Computed values

With EAM (force field), we obtain for ZrNiCuAl (P-6m2) a θD from elastic constants of 264.9 K. Calculations on Heusler MnCo₂Si (-0.5% (001) biaxial strain) with HSE yield a net magnetic moment μ of 1.26 μ_B/atom. When unstrained MnCo2Si (L2_1 Heusler, Fm-3m) is measured, the saturation moment per atom is 1.23 μB. Calculations on ordered Mg₀.₇₅Hg₀.₂₅S (P4̄3m) with DFT-LDA yield a lowest optical phonon frequency at Γ (imaginary shown as negative) of 52.12 cm⁻¹. Calculations on gallium (R3̄m) (at a pressure of 2 GPa) with GGA-PBEsol yield a density of states within about 0.4 eV of the Fermi energy of 0.258 states/eV per atom.